At the AM05 level, Ca2Ni2O5 in P4/mmm (+1.2% biaxial strain in the (110) plane) shows an average DOS within approximately ±0.2 eV of the Fermi level of 0.707 states/eV per atom.